4H-silicon carbide (P6_3mc, #186), nearest-neighbor O_i–Si_C pair, on the hexagonal site of C, net spin 0 μB at charge +2 and 1 μB at charge +1, in a metastable form at charge +1 | r²SCAN (remark: one charge is never the lowest (negative U); such energies were too low in their lab check) | Eem^vert (e⁻ capture, initial q = +2) 0.53 eV | E_opt (vertical), electron photoionization to the conduction band from charge +1 2.56 eV | vertical hole photoionization energy of the defect in charge state +2 2.08 eV